Calculated properties

## Nb2TiSe6, As substituting for Se (next to 1 Nb and 2 Ti) in a sheet, 1 in 18
PET-MAD-S 1.6 (machine-learned potential) results
substitution energy: 1.36 eV

## Cu-Al compound Cu2Al3 (space group P-3m1), Li substitutional on Cu (LiCu), site fraction 1/12
DFT-LDA results
remark: doubtful: it includes the strain energy of another functional's geometry
substitution energy: 0.55 eV

## B11 AgTi (space group P4/nmm), Cd substitutional on Ti (CdTi), site fraction 1/16
GGA-PBEsol results
substitution energy: 0.75 eV

## indium gallium aluminum arsenide In3GaAl2As6 (space group Cm), Sn substitutional on In (SnIn) (site 2 of 3), site fraction 1/9
vdW-DF3-opt1 results
remark: doubtful: it includes the strain energy of another functional's geometry
substitution energy: 0.97 eV